First-principles data

- NaHgRhF6 (space group P-31c): DFT-r2SCAN energy separation between the two highest valence bands 0.00 eV